DFT results

hybrid DFT (HSE06) run on ZnPtBa2 (space group Amm2, #38) finished: average volume per atom = 34.7 Å3/atom
DFT (r2SCAN) run on ordered Ge0.75Si0.25 (space group P-6m2, #187) finished: lattice parameter a = 3.958 Å, cell length c = 13.00 Å, ρ = 4.631 g/cm³, mean nearest-neighbour (NN) spacing = 2.415 Å
MS2 run on Mg3ZnO4 (space group P-43m) (remark: doubtful: it includes the strain energy of another functional's geometry) finished: E_f = -2.32 eV per atom
hybrid DFT (HSE06) run on BeSiP2 (space group Pna21, #33) finished: average volume per atom = 16.6 Å3/atom
r2SCAN+D3(BJ) run on VWSe3Te (space group P3m1, #156) finished: average volume per atom = 21.6 Å3/atom
DFT (PBEsol) run on ordered Cd0.5Zn0.5S (space group P-4m2, #115), under uniaxial strain of +0.8% in the [001] direction finished: theoretical band gap E_g = 1.33 eV
PET-OMat-S (machine-learned potential) run on ordered In0.6Al0.4As0.6Sb0.4 (space group R3m, #160) finished: E_f = -0.20 eV per atom
optB88-vdW run on HgTiHf (space group P4/nmm, #129), in the HfTiAg lattice finished: DOS near E_F (about ±0.2 eV) = 0.993 states/eV per atom
HSEsol+SOC run on ordered Ba0.4Sr0.4Ca0.2O (space group Cm, #8) (remark: doubtful) finished: average electron effective mass = 0.51 m_e
PET-OMat-S (machine-learned potential) run on Al3Ti2Hf2 (space group P6/mmm, #191) finished: average volume per atom = 18.1 Å3/atom
optB86b-vdW run on ordered Ga0.5Al0.5BAs2 (space group Amm2, #38) finished: average volume per atom = 18.3 Å3/atom
BLYP run on ZnAgAu2 (space group P4/mmm, #123), at 6 gigapascals finished: DOS near E_F (about ±0.2 eV) = 0.276 states/eV per atom, average Fermi velocity = 11.29 10⁵ m/s
PET-OMat-S (machine-learned potential) run on Pd3Pt6ScY2 (space group C2/m, #12) finished: shear sound speed (polycrystalline) = 2.173 km/s, Θ_D (elastic) = 281.6 K
hybrid DFT (HSE06) run on PtAu (space group P4/nmm), 4 + 4 superlattice finished: DOS near E_F (about ±0.4 eV) = 0.604 states/eV per atom
DFT (r2SCAN) run on BiAlMg2O6 (space group R3, #146) finished: average volume per atom = 10.6 Å3/atom
hybrid DFT (HSE06) run on Al2Hg2MgBa (space group P-3m1, #164) finished: theoretical band gap E_g = 0.00 eV
DFT (r2SCAN) run on Ge4SSeTe2 (space group R3m), -1.5% biaxial strain in the (0001) plane, other dimensions held (remark: without LO-TO splitting) finished: highest phonon wavenumber at q = 0 (without LO–TO splitting) = 247 1/cm
BLYP run on La2BaO2 (space group I4/mmm, #139) (remark: doubtful: it relaxed to a cell whose proportions differ from the given one's by over 8%) finished: C33 = 27.55 GPa, C44 = 5.89 GPa, polycrystalline Poisson's ratio ν (Hill average) = 0.284
AM05 run on cubic perovskite NbBaO3 finished: E_f = -2.97 eV per atom
DFT (PBEsol) run on InTeS (space group Cmcm), at 4.5 GPa finished: lattice parameter a = 3.802 Å, b = 13.27 Å, cell length c = 5.618 Å, ρ = 6.434 g/cm³, mean nearest-neighbour (NN) spacing = 2.640 Å
mBEEF run on CaZn2SSe2 (space group I-4m2) finished: hole effective mass m_h* harmonically averaged over directions = 1.121 m_e
vdW-DF2 run on CaAuCu4 (space group F-43m) finished: DOS near E_F (about ±0.2 eV) = 0.459 states/eV per atom
DFT (LDA) run on Cd2HgS2Te (space group Imm2) finished: G_Hill = 16.52 GPa, isotropic Young's modulus in the Voigt–Reuss–Hill (VRH) scheme = 45.21 GPa, polycrystalline Poisson's ratio ν (Hill average) = 0.368, longitudinal wave velocity of the polycrystalline aggregate = 3.554 km/s, shear sound speed (polycrystalline) = 1.624 km/s, Θ_D (elastic) = 181.1 K
WC run on Zr2N2Te (space group P63/mmc) finished: DOS near E_F (about ±0.2 eV) = 0.116 states/eV per atom
rVV10 run on Al2Cd2Se3Te2 (space group P-3m1, #164) finished: average electron effective mass = 0.10 m_e
B1WC run on AlGaZnS2O2 (space group C2, #5), under biaxial strain of +2% in the (001) plane, other dimensions fixed finished: theoretical minimum vertical band gap = 2.776 eV, strain energy = 7.371 meV atom⁻¹, mean in-plane stress (negative in compression) = 3.713 GPa
r2SCAN+D3(BJ) run on ordered Al2Se1.5S1.5 (space group Cm, #8), +1% [001] uniaxial strain, lateral dimensions fixed finished: lowest Γ-point phonon frequency excluding acoustic modes (imaginary reported as negative) = 55.06 1/cm
DFT (PBEsol) run on ScLaNa2SeS3 (space group Pm, #6), (010)-plane biaxial strain: +1% finished: strain energy = 1.279 meV atom⁻¹, mean in-plane stress (negative in compression) = 0.878 GPa
DFT (r2SCAN) run on Sn3Ag6Au2Cu (space group C2/m, #12) finished: K_0 = 98 GPa
SevenNet-l3i5 (machine-learned potential) run on Ga2Al5P4Sb3 (space group R3m), +3% biaxial strain in the (11-20) plane finished: strain energy = 15.42 meV atom⁻¹, mean in-plane stress (negative in compression) = 3.255 GPa
MS0 run on Cd3As2O8 (space group P-1, #2) (remark: doubtful: it includes the strain energy of another functional's geometry) finished: E_f = -1.34 eV per atom; vs observed: Cd3As2O8 (phase not stated): formation enthalpy -1.5421 eV/atom (298.15 K)
LDA+SOC run on NaFr2H3 (space group I4/mmm, #139) finished: average volume per atom = 24.0 Å3/atom